Calculated properties

Ag$_2$S in Cmcm, No. 63 by DFT (r2SCAN) -> shear modulus 9 GPa, Young's modulus 26 GPa
InLaSb in P4/nmm, No. 129 by r²SCAN+rVV10 -> bulk modulus 50 GPa
OsTi$_2$ in I4/mmm, No. 139, (001) surface plane by DFT (r2SCAN) -> work function 3.98 eV
InN$_2$Pa in R3m, No. 160 by DFT (r2SCAN) -> volume 19.6 Å³/atom